Computed values

With r2SCAN, we obtain for an isolated Sn solute atom in Cu9Mg2Y (P63/mmc) (remark: it replaces Mg) a heat of solution at saturation of 0.50 eV and a change of volume of 1.1 Å³ per solute atom.

With r2SCAN, we obtain for a dilute Sr solute in beta1-Cu3Al (Fm-3m) (remark: it replaces Al) a heat of solution at saturation of 3.83 eV and a change of volume of 19.3 Å³ per solute atom.